| formula | space group | case | method | remark | result |
|---|---|---|---|---|---|
| clean (0001) facet of Ru | - | reaction HfCl4 → HfCl3* + Cl* at a full inhibitor layer of N,N-dimethylaniline (bound by PhNMe2 → C8H10N* + ½ H2; 1.9 per nm²), less one molecule per cell,, in-plane cell area 1.57 nm² | rev-vdW-DF2//r²SCAN+rVV10 | not checked against measurements | reaction energy (from the separated reactants to the adsorbed products) -2.73 eV |
| wurtzite AlN with Ca on 8.33% of the cation sites and Hf on 8.33% of the cation sites | - | (0001) film at -2% biaxial strain, one quasi-random Al40Ca4Hf4N48 cell, single domain | DFT (LDA) | the same calculation in r2SCAN+rVV10 missed its lab check | piezoelectric constant d33,f of a clamped film (along its normal) 4.29 pm/V |
| the reaction CoH(PF3)4(g) + 2 SiH2I2(g) → CoSi(s) + SiI4(g) + 4 PF3(g) + 5/2 H2(g) | - | - | optB88-vdW//rev-vdW-DF2 | this method missed its lab check, putting depositions too far uphill | electronic reaction energy 0.88 eV; reaction free energy with each gas at 1 bar (200 °C) -2.37 eV; reaction free energy with each gas at 1 bar (300 °C) -2.98 eV; reaction free energy with each gas at 1 bar (400 °C) -3.57 eV |
| decomposition of surface-bound MoOBr₃ to surface-bound MoBr₃ and oxygen adatom on Mo(111) | - | - | harmonic transition-state theory on optB88-vdW//rev-vdW-DF2 | the same calculation in rev-vdW-DF2 missed its lab check on barriers; only an estimate, as no saddle converged; further bonds break past the saddle | log10 of the forward rate constant in s⁻¹ (200 °C) 11.3; log10 of the forward rate constant in s⁻¹ (300 °C) 11.5; log10 of the forward rate constant in s⁻¹ (400 °C) 11.7; log10 of the backward rate constant in s⁻¹ (300 °C, per site at unit coverages) -1.7 |
| OH/H-terminated Si(100)-(2×1) (one of each per dimer, all OH on the same side of the dimer row) | - | surface Si atom (bonded to H and 3 Si; 2.9 Å below the adsorbate-free surface's top heavy atom) beside reacted H2O2 (split into 2 × OH (on Si)), surface coverage 0.85 nm⁻² | HSE06 ΔSCF on r²SCAN+rVV10 geometries | other products may be lower | core-level Si 2p3/2 binding energy (from the vacuum level of the adsorbate-free surface, calibrated to one measured line) 103.55 eV; core-level Si 2p3/2 binding-energy shift (relative to the substrate's own line) -0.13 eV |
| rupture of the Si–N linkage upon OH⁻ attack on Si(OH)₃–NH₂ (a molecular model of silicon nitride) in aqueous media | - | no further explicit waters, etchant at 1 mol/L, associative path | B3LYP-D4/C-PCM | this method missed its lab check; with so few waters the separated reactants lie too high, so the etchant seems too reactive; ωB97M-V's Si-N barriers are far below those from measured etch rates | Gibbs energy rise at 25 °C (between the two points that set ωB97M-V's barrier) 88.9 kJ/mol |
| amorphous indium gallium zinc oxide with an atomic ratio of In:Ga:Zn = 1:3:2 | - | O atom (bonded to 1 In and 3 Zn; 3.73 Å from the defect) at an O vacancy holding two H (charge +2; as one H on metal and a hydroxyl; the missing O was bonded to 2 Ga and 1 Zn; nearest metals Ga at 1.7 Å, Zn at 1.9 Å, Ga at 2.5 Å, Ga at 3.1 Å and In at 3.5 Å) | DFT-r2SCAN | not checked against measurements; a learned potential made the glass; without the cell's charged background, about 0.2 eV higher per unit of positive charge; with the core hole its sign may differ | initial-state O 1s binding-energy shift (relative to its element's mean in the defect-free film) 0.18 eV; initial-state O 1s binding-energy shift (relative to the same atom without the defect) 0.44 eV |
| amorphous SiO2 with 4.1 OH per nm² | - | reaction O-H* + HfCp(OMe)3 → O-Hf(C5H5)(OMe)2* + MeOH (HfCp(OMe)3 = (cyclopentadienyl)trimethoxohafnium) at a full inhibitor layer of acetic acid (bound by AcOH + OH* → C2H3O2* + H2O; 3.4 per nm²), 1.45 nm² cell, gas at 10 Pa | transition-state theory on optB88-vdW//r²SCAN+rVV10 | not checked against measurements; one patch of a glass that a learned potential made; the slab has a lower form; with estimated vibrations | log10 of the net rate per site in s⁻¹, ignoring competing reactions (150 °C) -0.6; log10 of the net rate per site in s⁻¹, ignoring competing reactions (250 °C) -1.7; log10 of the net rate per site in s⁻¹, ignoring competing reactions (350 °C) -2.4 |
| amorphous MoO₃ with 4.1 OH/nm² (model of the native oxide on Mo) | - | reaction O-H* + MoOCl4 → O-MoCl4(OH)*, supercell area 1.46 nm², p_gas = 10 Pa | transition-state theory on rev-vdW-DF2//r²SCAN+rVV10 | this method missed its lab check on sticking probabilities; an upper limit; from a constrained structure, not a true saddle; one patch of a glass that a learned potential made; with estimated vibrations | log10 of the rate constant of the reaction from the adsorbed state in s⁻¹ (250 °C) 1.5 |
| model 2 of the a-SiO₂/a-InGaZnO₄ interface with a nearby O vacancy and added N | - | 0.4 Å into the a-SiO₂ from interface 1 | DFT-HSE06 | one site in one model | net spin moment (charge state 0) 1 μB; length of the N atom's shortest bond, to Si (charge state 0) 1.75 Å; intrinsic atomic orbital (IAO) charge of the N atom (charge state 0) -0.70 e; largest Hirshfeld spin of one atom, on N (charge state 0) 0.78 μB |
| TiN(111), with a full layer of O in the places of the next N, after adsorbing 12.9 F per nm² | - | reaction HF(g) → F(surface) + 1/2 H2(g), 0.93 nm² slab cell | r²SCAN+rVV10 | not checked against measurements; a rebuilt layer, which a real surface needn't reach | mean reaction energy (from zero up to this coverage) -0.88 eV |
| Si0.5Ge0.5(100)-(2×1), with one H on each dimer atom | - | gain peak (mostly the Ge-H stretch of GeH bonded to Ge and two Si) in the infrared difference spectrum (after less before, reacting groups only, field normal to the surface, 20 cm-1 line width) of the step Si-H* + HfCl4 → Si-HfCl3* + HCl, 1.2 nm² cell | r²SCAN+rVV10 | one random arrangement of the alloy; the product may have lower forms | harmonic wavenumber 2088 cm-1 |
| Ir(CH₂CHCH₂)₂(CH₂CHCH) adsorbed on the Ir (111) facet | - | - | optB88-vdW//rev-vdW-DF2 | the same calculation in rev-vdW-DF2 missed its lab check | formation energy (against Ir(s), CH4(g) and H2(g)) 7.18 eV |
| uncovered (0001) face of cobalt | - | C atom (bonded to 3 H and C) of intact adsorbed EtSH, surface coverage 1.19 nm⁻² | r²SCAN on r²SCAN+rVV10 geometries | at best metastable, as a reacted form is lower | Bader charge of C (ground state) 0.04 e |
| amorphous indium gallium zinc oxide with an atomic ratio of In:Ga:Zn = 5:1:3 | - | In atom (bonded to 5 O; to 6 O without the defect; 2.15 Å from the defect) at an O vacancy (charge 0; the missing O was bonded to 2 In, 1 Ga and 1 Zn; nearest metals Ga at 1.8 Å, In at 2.1 Å, In at 2.1 Å, Zn at 2.5 Å and Ga at 3.5 Å) | DFT-r2SCAN | not checked against measurements; a learned potential made the glass; with the core hole its sign may differ | initial-state In 1s binding-energy shift (relative to its element's mean in the defect-free film) 0.12 eV; initial-state In 1s binding-energy shift (relative to the same atom without the defect) 0.21 eV |
| glassy In₂O₃ | - | reaction In-O + H2O → In-OH + H-O of one molecule with one In-O bond, at one 2.07 Å bond selected for low transition-state and product energies, attacked In coordinated by 5 O, leaving O by 3 In, In–O–In angles of 90° and 143° to the breaking bond | PBE0-D3(BJ) on r²SCAN+rVV10 geometries | a learned potential made the glass | computed gap of the cell at Γ (before the molecule comes) 2.79 eV; computed gap of the cell at Γ (with the molecule beside it, before it reacts) 2.79 eV |
| α-silicon nitride | - | P_N center, 6c Wyckoff site, 3 Si neighbors, mean distance 1.73 Å | r²SCAN with HSE06 band edges | the host's gap may be too narrow | transition level above valence band (+2/+1) 0.46 eV; transition level below conduction band (+2/+1) 5.67 eV; transition level above valence band (+1/0) 1.15 eV; transition level below conduction band (+1/0) 4.99 eV; transition level above valence band (0/-2) 5.10 eV; transition level below conduction band (0/-2) 1.03 eV |
| O at an interstitial site in amorphous Ga-Zn oxide (Ga:Zn = 5:1 at. ratio) | - | where the defect of charge 0 is a peroxide species, each O coordinated to Ga and Zn, the first at 1.88 and 2.33 Å, the second at 1.96 and 2.05 Å, respectively | DFT-HSE06 | a learned potential made the glass; not checked against measurements, and a related check on crystals missed; the RPA puts such levels lower in energy; one site in one model | transition level below conduction band (0/-2) 1.31 eV |
| N on O's site in amorphous Ga-Zn oxide (Ga:Zn = 1:2) | - | at an O site originally bonded to Ga at 1.82 Å, Zn at 1.92 Å, Zn at 1.99 Å | HISS | a learned potential made the glass; not checked against measurements, and a related check on crystals missed; one site in one model | transition level below conduction band (+1/-1) 1.67 eV; transition level above valence band (+1/-1) 1.99 eV |
| one Pb adatom on free-standing monolayer 1H-MoS₂ with a 21.8° pentagon-heptagon tilt boundary containing S-S bonds | - | at its landing site | r²SCAN+rVV10 | this method missed its lab check | distance from the sheet's mid-plane 3.39 Å |
| the reaction Al(CH3)Cl* → Al(CH3)* + Cl* on Al/Ni-terminated NiAl(110) | - | - | rev-vdW-DF2 | this method puts whole depositions too far uphill | reaction energy (each species adsorbed separately) 0.40 eV |
| low-density amorphous structure of InGaZnO₄ at 5.53 grams per cubic centimetre | - | Ga atom (bonded to 4 O; 3.72 Å from the defect) at interstitial H (charge -1; as H on metal; nearest metals Zn at 1.8 Å, In at 1.9 Å, Ga at 2.6 Å, Zn at 2.7 Å and Ga at 3.4 Å) | LAK on r²SCAN geometries | such values missed their lab check; a learned potential made the glass; usually not the lowest form at this charge | quadrupole coupling C_Q of ⁷¹Ga 14.7 MHz |
| single Pd atom on unsupported 1H-phase TaS₂ monolayer with one Ta atom removed | - | - | RPBE on rev-vdW-DF2 geometries | the same calculation in r2SCAN+rVV10 missed its lab check | binding energy (at its deepest site, against the free atom, positive if bound) 5.59 eV; energy relative to the free atom (at the transition state for passing through) -3.33 eV; energy relative to an adatom on the pristine sheet (at its deepest site) -3.29 eV; energy relative to an adatom on the pristine sheet (at the transition state for passing through) -1.03 eV |
| TiO₂ in the anatase structure | - | C2/m phase, (101) film, biaxial strain of -3% | r²SCAN+rVV10 | not checked against measurements | mean bond length of Ti 1.927 Å; shortest bond of Ti 1.881 Å; effective coordination number of Ti 5.9; largest displacement of Ti from its ideal site 0.10 Å; largest displacement of O from its ideal site 0.12 Å |
| gas-phase ion-pair dissociation e⁻ + SnF₂Br₂ → SnFBr₂⁺ + F⁻ + e⁻ | - | - | ωB97M-V//ωB97X-D3(BJ) | not checked against measurements | thermochemical threshold energy at 0 K 9.91 eV |
| GaAs (gallium(III) arsenide) | F-43m | substitutional C on the As sublattice at an anti-phase boundary on (110), translated along the interface relative to the ideal geometry, total charge -1 | r²SCAN (VASP) | - | Bader charge of C (on the site nearest the fault plane) -1.1 e; shortest C-As distance (on the site nearest the fault plane) 2.047 Å; displacement of C off its site (on the site nearest the fault plane) 0.06 Å; Bader charge of C (far from the fault) -1.3 e; shortest C-Ga distance (far from the fault) 2.050 Å; displacement of C off its site (far from the fault) 0.01 Å |
| SiH₂Cl(a) → SiHCl(a) + H(a) on the (110) face of CsCl-prototype RuSi terminated by both Ru and Si | - | - | r²SCAN+rVV10//rev-vdW-DF2 | the same calculation in rev-vdW-DF2 missed its lab check | activation barrier from the adsorbed reactant 0.63 eV |
| BN(a) → B(a) + N(a) dissociation step on the Si-terminated NiSi₂(111) facet | - | - | harmonic transition-state theory on RPBE//rev-vdW-DF2 | the surface itself rearranges; a lower minimum than the products' lies just after the saddle | log10 of the backward rate constant in s⁻¹ (300 °C, per site at unit coverages) 10.1 |
| electron-induced heterolytic cleavage CH₂(SiCl₃)₂ → SiCl₃CHSiCl₃⁺ + H⁻ with isomerization of the cation in the gas phase | - | parent molecule: bis(trichlorosilyl)methane | r²SCAN-D4//ωB97X-D3(BJ) | not checked against measurements | thermochemical threshold energy at 0 K 12.19 eV |
| reaction Al(EtCp)(CH3)2* → Al(CH3)2* + (EtCp)* on Al/Co-terminated CoAl(110) | - | - | harmonic transition-state theory on RPBE//rev-vdW-DF2 | may include the slab's own magnetism; only an estimate, as no saddle converged | log10 of the forward rate constant in s⁻¹ (200 °C) 13.0; log10 of the forward rate constant in s⁻¹ (300 °C) 13.1; log10 of the forward rate constant in s⁻¹ (400 °C) 13.1; log10 of the backward rate constant in s⁻¹ (300 °C, per site at unit coverages) 5.4; log10 of the reaction probability per collision from the gas (300 °C) -4.7 |
| clean (110) facet of W | - | acetone adsorbed, in-plane cell area 1.13 nm² | transition-state theory on optB88-vdW//r²SCAN+rVV10 | not checked against measurements; the adsorbed molecule has a nearly broken bond | Arrhenius activation energy of molecular desorption (250 °C) 1.89 eV; log10 of the rate constant of molecular desorption in s⁻¹ (150 °C) -3.8; log10 of the rate constant of molecular desorption in s⁻¹ (250 °C) 0.6; log10 of the rate constant of molecular desorption in s⁻¹ (350 °C) 3.5; log10 of the rate constant of molecular desorption in s⁻¹ (450 °C) 5.5 |
| gas-phase dissociative electron attachment e⁻ + NEt2 → CH3CHNCH2CH3 + H⁻ | - | parent molecule: diethylaminyl radical | r²SCAN-D4//ωB97X-D3(BJ) | not checked against measurements | thermochemical threshold energy at 0 K 0.75 eV |